Calculated properties

formula & symmetry & functional & onset of direct absorption at 1 per μm [eV] & computed onset above band gap [eV] & onset of direct absorption at 10 per μm [eV] & direct absorption at 589 nm [per μm] & efficiency of an ideal solar cell 0.5 μm thick by direct absorption [%] \\
\hline
Co$_{3}$Fe$_{4}$(PO$_{4}$)$_{6}$ & P$\bar{1}$, No. 2 & r2SCAN+U shifted to the HSE06 gap & 3.16 & 0.41 & 3.75 & 0.00 & 3.9 \\
LiTa3O8 & C2/c & r2SCAN shifted to the HSE06 gap & 5.30 & 0.32 & 5.51 & 0.00 & 0.0 \\